Simulation summary

## KHBrI [Pm]
DSH results
computed widest gap near the Fermi level: 6.514 eV
computed gap between filled and empty levels: 6.514 eV

## SrBi2O6 [P-31m], neutral Bi vacancy, 27-atom cell
PBE0@PBE results
computed widest gap near the Fermi level: 2.462 eV
computed gap between filled and empty levels: 2.462 eV
net spin moment of the cell: 3 μB
largest spin moment on one atom: 0.324 μB
measured: undoped SrBi2O6 (P-31m): optical gap 2.0 eV (diffuse reflectance)

## Rb4SeTe [R-3m]
N12-SX results
computed band gap: 2.5 eV

## Cs2AsBr5 [I4mm]
mBEEF results
computed widest gap near the Fermi level: 2.911 eV
computed gap between filled and empty levels: 2.911 eV

## Sc3Ni7B2 [C2/m], Co-on-Ni substitution (Co_Ni) (site 3 of 3), 1 in every 21 substituted
rMS-RPBEl results
density of states within about 0.4 eV of the Fermi level: 0.527 states/eV per atom

## YbNi2P2 [I4/mmm]
HISS results
computed band gap: 0.0 eV

## CsRb3RhO4 [Cm]
r2SCAN results
remark: doubtful
mean electron mass: 4.80 m_e

## ScGaAl [P-6m2], Ta-on-Sc substitution (Ta_Sc), 1 in every 12 substituted
r2SCAN results
density of states within about 0.4 eV of the Fermi level: 0.336 states/eV per atom

## orthorhombic lanthanum lutetium oxide, P-on-O substitution (P_O) (4-fold site), 1 in every 24 substituted
HSE06 results
lattice constant a: 5.972 Å
lattice constant b: 8.722 Å
lattice constant c: 5.837 Å
mean distance from the doped site to its 4 nearest neighbours: 2.685 Å
change in volume per atom: 3.588 %

## silver aluminum diselenide (AgAlSe2) [R-3m], (11-20) slab, 7.4 Å thin film
PBEsol results
electron affinity: 4.1 eV

## TaV2C2 [R-3m], Mn-on-vanadium substitution (Mn_V), 1 in every 14 substituted
PBEsol results
substitution energy: 1.0 eV

## InBiS [C2/m]
optB88-vdW results
hole mass (harmonic mean over directions): 0.198 m_e

## Hg2SeTe [P-4m2], (100) surface, 11.2 Å film
LDA results
electron affinity: 4.8 eV

## Ag3Cu4 [R3], neutral Cu vacancy (V_Cu) (site 2 of 2), Ag-rich limit, 28-atom supercell
PBEsol results
defect formation energy: 1.1 eV

## Mo4Co3NiGe4 [Pm]
PET-OMat-S (machine-learned potential) results
bulk modulus: 209 GPa

## ordered SnPtS2.5Se1.5 [P3m1]
rev-vdW-DF2 results
computed gap between filled and empty levels: 0.022 eV

## SrCaCu2As2 [P-3m1]
PBEsol results
lowest optical phonon at the zone centre (negative if imaginary): 82.09 cm⁻¹

## YCu4Zn2 [I4/mmm], (100) slab, 12.7 Å thin film
HISS results
remark: doubtful: it includes the strain energy of another functional's geometry
surface energy: 1.4 J/m2

## TiPdP [Pnma], (001) slab, 7.3 Å thin film
SevenNet-l3i5 (machine-learned potential) results
surface energy: 1.2 J/m2

## Zr2VCN2 [P3m1], neutral C vacancy, 24-atom cell, from the pure elements
r2SCAN results
remark: doubtful: the cells may be in different spin or electronic states, so their differences needn't come from the stated change
defect formation energy: 0.9 eV

## AuBiAs [P213], (001) slab, 6.6 Å thin film
PBEsol results
surface energy: 0.5 J/m2

## Hg2Zn5Te7 [I-4m2], neutral Zn vacancy (V_Zn) (site 1 of 3), vs. pure elements, 28 atoms/cell
r2SCAN results
defect formation energy: 2.5 eV

## Ag3Zn3In [P63/m]
HSE06 results
density of states within about 0.4 eV of the Fermi level: 0.214 states/eV per atom

## Hf2S3 [R-3], (11-20) slab, 12.1 Å thin film
PBEsol results
density of states within about 0.2 eV of the Fermi level: 0.345 states/eV per atom